crystal	case	theory	remark	¹⁷O NMR quadrupolar coupling parameter C_Q [MHz]
amorphous InGaZnO4 of low density (5.24 g/cm³)	O atom (bonded to 3 In and 1 Ga; 2.87 Å from the defect) at interstitial H (charge +1; as a hydroxyl; nearest metals In at 2.6 Å, In at 2.6 Å, In at 2.9 Å, Ga at 3.1 Å and In at 3.1 Å)	HSE06 on r²SCAN geometries	such values missed their lab check; a learned potential made the glass	2.34